Computed values

the SnS-type GeSe monolayer (at +4% strain along the armchair axis with the other axis held, in a form with the cell's two metals shifted opposite ways, on the polar form's lattice) was studied in r²SCAN+rVV10 (remark: not checked against measurements), where its energy relative to the polar form equals 233.34 meV per 4-atom cell.
the SnS-type SnTe monolayer (at -2% strain along the armchair axis with the other axis held, in a form with no polar shift, on the polar form's lattice) was studied in r²SCAN+rVV10 (remark: not checked against measurements), where its energy relative to the polar form equals 2.97 meV per 4-atom cell.
Within r²SCAN, single-layer SnS with the SnS structure (at +2% strain along the armchair axis with the other axis held, in a form with no polar shift, on the polar form's lattice) (remark: not checked against measurements) is found to have an energy relative to the polar form of 307.55 meV per 4-atom cell.
an SnS-type monolayer of SnSe (at +2% strain along the zigzag axis with the other axis held, in a form with the polar displacement turned along the zigzag axis, on the polar form's lattice) was studied in GGA-PBEsol (remark: not checked against measurements; the polar form is unstable), where its energy relative to the polar form equals -3.49 meV per 4-atom cell.
the SnS-type GeS monolayer (+1% biaxial strain, nonpolar reference structure in the polar cell) was studied in HSE06 on r²SCAN+rVV10 geometries (remark: not checked against measurements), where its energy relative to the polar form equals 868.07 meV per 4-atom cell.